Computed values

## Nb3ZnC (Cmcm)
r²SCAN results
E_form: -0.4 eV/atom

## GaTiSbO6 (P42nm)
r²SCAN results
cell volume per atom: 11 Å³ per atom